monoclinic LiTlZnTe2 in C2/m, #12 / r2SCAN shifted to the HSE06 gap + spin-orbit coupling / refractive index in the long-wavelength limit 2.98 / clamped-ion dielectric permittivity ε(∞) 8.87 / n(589 nm) 3.70 / long-wavelength birefringence 0.260 / birefringence at a wavelength of 589 nm 0.478 / energy at which direct absorption first reaches 1 per micrometre 1.86 eV
Zr2WMn3 in R-3m / r2SCAN / Zr 4d orbital occupancy per atom 3.1 / occupied Zr 4d band center relative to the Fermi level -1.85 eV / W 5d orbital occupancy per atom 5.1 / occupied W 5d band center relative to the Fermi level -2.48 eV / Mn 3d orbital occupancy per atom 5.8 / occupied Mn 3d band center relative to the Fermi level -1.96 eV
monoclinic SrMg2I6 in C2/m, #12 / r2SCAN + spin-orbit coupling / r2SCAN-calculated gap including spin-orbit effects 3.64 eV
orthorhombic Cu14ZnGa in Amm2, #38 / r2SCAN / mean Bader basin volume V_Bader of Cu 11.7 Å^3 / mean Bader basin volume V_Bader of Zn 11.7 Å^3 / mean Bader basin volume V_Bader of Ga 12.7 Å^3
monoclinic Sr3Ni4Zn2 in C2/m, #12 / r2SCAN / C_abs/V of a small sphere in water (400–700 nm) 22 μm²/μm³ / C_abs/V of a small sphere in water (700–1350 nm) 6.4 μm²/μm³
CoFeCrO4 in P41 / r2SCAN+U / energy above the convex hull 11 meV atom⁻¹ / mass per unit volume 5.26 g/cm3
rhombohedral NaGeBr3 in R3c, #161 / r2SCAN+rVV10 / dNN(Ge–Br) 2.57 Å / dNN(Na–Br) 2.95 Å
hexagonal RbCoBr3 in P63/mmc, #194 / HSE06 / maximum magnitude of the atomic-sphere moment μ(Co) 2.67 μ_B [experimental value: ordered moment 3.4 μB (for Co, 4.4 K)]
Ca3SnI8 in R-3m / r2SCAN+rVV10 / density of states effective mass for electrons 0.56 m₀ / effective density of states for electrons at T = 300 K 1.1e+19 cm⁻³ / ΔE to next CB 0.63 eV / hole effective mass 2.2 m₀ / mdh* 5.1 m₀ / effective valence band density of states (300 K) 2.9e+20 cm⁻³
hexagonal Hf4GaAlC2 in P-6m2, #187 / r2SCAN (remark: metallic, and in good metals electrons carry most of the heat) / B/G ratio 1.31 / longitudinal elastic wave velocity (vl) 5.30 km/s / shear-wave speed cs 3.26 km/s / Debye velocity 3.60 km/s / Debye temp. 422 K / minimum phonon thermal conductivity 1.0 W/m·K
cubic ScTaCr4 in F-43m, #216 / r2SCAN / avg. Bader charge (Sc) 1.48 e / avg. Bader charge (Ta) 0.42 e / avg. Bader charge (Cr) -0.47 e
orthorhombic Np3PN6 in Cmc21, #36 / r2SCAN / density of states effective mass for electrons 2.5 m₀ / effective density of states for electrons at T = 300 K 9.8e+19 cm⁻³ / separation between the lowest conduction band and the next one of the same spin 0.00 eV / energy offset to the CBM of the other spin channel 1.15 eV / hole effective mass 6.1 m₀ / mdh* 3.9 m₀
orthorhombic Co5IrAl6 in Cmmm, #65 / r2SCAN (remark: metallic, and in good metals electrons carry most of the heat) / B/G ratio 1.40 / longitudinal elastic wave velocity (vl) 6.83 km/s / shear-wave speed cs 4.13 km/s / Debye velocity 4.56 km/s / Debye temp. 597 K / minimum phonon thermal conductivity 1.6 W/m·K
EuYPd2 in Amm2 / r2SCAN / mean Bader basin volume V_Bader of Eu 20.1 Å^3 / mean Bader basin volume V_Bader of Y 17.2 Å^3 / mean Bader basin volume V_Bader of Pd 28.3 Å^3
Sr2CuO3 in Immm / r2SCAN / energy separation to the next valence band of the same spin 0.95 eV
rhombohedral Na3MnCr3Se8 in R-3m, #166 / r2SCAN / dNN(Mn–Se) 2.53 Å / dNN(Cr–Se) 2.55 Å / dNN(Na–Se) 2.96 Å
Yb3SbIBr2 in P4/mmm / r2SCAN+rVV10 / PDOS(EF) of ytterbium 5d orbitals per eV per atom of Yb 0.013 / PDOS(EF) of ytterbium 4f orbitals per eV per atom of Yb 0.22 / PDOS(EF) of antimony 5s orbitals per eV per atom of Sb 0.00 / PDOS(EF) of antimony 5p orbitals per eV per atom of Sb 0.014 / PDOS(EF) of iodine 5p orbitals per eV per atom of I 0.002 / PDOS(EF) of bromine 4p orbitals per eV per atom of Br 0.002
rhombohedral LiCa3SbO6 in R-3c, #167 / r2SCAN + spin-orbit coupling / energy separation of the spin-split valence bands 0.00 meV / coefficient α of the SOC-induced valence-band spin splitting 0.00 eV Å / SOC-induced conduction-band spin splitting 0.00 meV / k-linear conduction-band spin-splitting coefficient 0.00 eV Å
cubic TiRuIrGa in F-43m, #216 / r2SCAN + spin-orbit coupling / split-off energy Δso 0.053 eV / energy separation of the spin-split valence bands 21 meV / SOC-induced conduction-band spin splitting 0.00 meV
ZrTa3C4 in Pm-3m / r2SCAN / optical dielectric constant (real part, 633 nm) -5.5 / imaginary part of the relative permittivity at 633 nm 6.7
Ba2AlTaO6 in R-3m / r2SCAN / effective mass of electrons 1.00 m₀
orthorhombic Ba2CuAu in Pmc21, #26 / r2SCAN / dNN(Cu–Au) 2.73 Å / dNN(Ba–Cu) 3.30 Å / dNN(Ba–Au) 3.35 Å
C15H17ClN2O in P-1 / r2SCAN+rVV10 shifted to the HSE06 gap / computed onset–gap separation (E_onset − E_gap) 0.02 eV / energy at which direct absorption first reaches 10 per micrometre 3.09 eV / optical absorption coefficient for vertical transitions at a wavelength of 589 nm 0.00 per μm / maximum theoretical PV efficiency for a 0.5-micrometer-thick absorber (direct absorption only) 10.2 %
tetragonal Cs3Ca2I2Br5 in I4/mmm, #139 / r2SCAN shifted to the HSE06 gap + spin-orbit coupling / refractive index in the long-wavelength limit 1.75 / clamped-ion dielectric permittivity ε(∞) 3.07 / n(589 nm) 1.79 / long-wavelength birefringence 0.015 / birefringence at a wavelength of 589 nm 0.018 / V-number 31
trigonal Ba2H3At in P-3m1, #164 / r2SCAN / average volume per atom 24.5 Å³/atom
tetragonal TlHF2 in I4/mcm, #140 / r2SCAN / heat of formation -1.83 eV per atom
Eu2FeN3 in P-1 / HSE06 / computed bandgap Eg for a single spin orientation 1.88 eV
WNi3Zn2 in P4/mmm / r2SCAN / Fermi-level density of states g(EF) in the presence of SOC 0.49 per eV per atom / cohesion energy calculated with SO coupling 4.18 eV per atom
orthorhombic ScNiIr in Imma, #74 / r2SCAN / C_abs/V of a small sphere in water (400–700 nm) 13 μm²/μm³ / C_abs/V of a small sphere in water (700–1350 nm) 3.6 μm²/μm³
monoclinic yttrium titanium tantalate in P21/c, #14 / r2SCAN shifted to the HSE06 gap / n(589 nm) at 24° from c 2.11 / index of refraction at 24° to the a-axis for a wavelength of 589 nm 2.15 / refractive index at 589 nm for light polarized along b 2.22
hexagonal Ta2V3Mn in P63/mmc, #194 / r2SCAN / C_abs/V of a small sphere in water (400–700 nm) 9.0 μm²/μm³ / C_abs/V of a small sphere in water (700–1350 nm) 2.8 μm²/μm³
C16H10Br12 in P-1 / r2SCAN+rVV10 / bulk elastic modulus 12 GPa